Simulation summary

PBE0-D3(BJ)/SMD//B3LYP-D4 gives Si–Sn bond cleavage in SiH₂(OH)-SnH₃ (a cluster model of SiGeSn) by HF in aqueous solution (associative attack at 1 molar etchant, with 3 more water molecules included explicitly) (remark: this method missed its lab check; the change with temperature is unreliable) a log10 of the per-bond transition state theory rate in s⁻¹ at 80 °C in 1 M etchant of 3.0.
ωB97M-V//ωB97X-D3(BJ) predicts that the unimolecular decomposition of TiBr₄(g) to TiBr₃(g) and Br(g) (remark: not checked against measurements; unsure, as CCSD(T) disagrees) has a dissociation energy at 0 K of 2.84 eV.
r2SCAN+rVV10 gives the ligand transfer O* + NbF5 → O-NbF4* + F*, which hands F to a top Al atom (originally bonded to 3 O) on amorphous Al₂O₃ with an unpassivated surface (1.11 nm^2 surface supercell) (remark: one patch of a glass that a learned potential made) a F-Al distance of the newly formed bond in the product of 1.66 Å and a Nb-O distance of the newly formed bond in the product of 1.89 Å.
r2SCAN ΔSCF on r2SCAN+rVV10 geometries predicts that a Mo atom (bonded to 2 O and 2 Cl, and to O and Mo of the surface) of intact adsorbed MoO2Cl2 on Mo(110), with half a layer of O in threefold hollows (2×1) (coverage 0.89 per nm²) (remark: not checked against measurements; partly dissociated, with a bond stretched by over 18%; less sure for a transition metal in a compound) has a binding-energy shift ΔEB of the Mo 3d5/2 level from that of Mo bound to 2 O and 2 Cl in gaseous MoO₂Cl₂ after addition of the adsorbate-free surface's work function φ of -4.68 eV, an initial-state component of the Mo 3d5/2 chemical shift with respect to molybdenum bonded to 2 oxygen and 2 chlorine atoms in gaseous MoO₂Cl₂, after adding the work function of the surface before adsorption of -0.57 eV and a final-state (screening) part of the Mo 3d5/2 shift (relative to Mo bonded to 2 O and 2 Cl in gaseous MoO2Cl2, after adding the adsorbate-free surface's work function) of -4.11 eV.